Calculated properties

IrF₂ adsorbed on the Ir(111) surface by r2SCAN+rVV10//rev-vdW-DF2 (remark: the same calculation in rev-vdW-DF2 missed its lab check) -> E_form (ref. Ir(s), HF(g), H₂(g)) 1.19 eV
C(ads) on Mo(110) with an existing CO coverage of 7.1 nm⁻², simulation cell of 1.12 nm² in the surface plane by rev-vdW-DF2 (remark: this method missed its lab check on clean surfaces; the layer rearranges into a higher form than its reference, and a lower one may exist) -> E_f (vs. CH₄(g), H₂(g)) 1.09 eV, E_ads − E_ads(clean surface), positive if weaker 0.22 eV